Simulation summary

the gas-phase dissociative electron attachment e⁻ + NbO2Cl → NbO2 + Cl⁻
functional: ωB97M-V//ωB97X-D3(BJ)
remark: not checked against measurements
thermochemical threshold energy at 0 K: 1.21 eV